We ran PBEsol on neutral antisite nickel on the cobalt sublattice in cubic ZrCoNiZn (F-43m) (32-atom cell) and found that its mean outward displacement of first-shell atoms from the defect site is 0.005 Å and its largest host-atom relaxation distance is 0.009 Å.

When the tetragonal BaNiSnGe2(100) surface (I4mm) (6.9 Å film) is calculated with HSE06, the calculated E_gap is 0.0 eV.